First-principles data

The Si–vacancy complex (Si_B–V_B) in BN (F-43m) (charge +1, spin 3/2, about Cs symmetry, nucleus: B with 4 N at 1.53 to 1.58 Å, 3.1 Å from the atom with the most spin, mean of 4 alike) was studied in r²SCAN on HSE06 geometries, where its ¹¹B quadrupolar coupling constant CQ equals 0.29 MHz and its Voronoi spin population of the atom equals -0.008 electrons.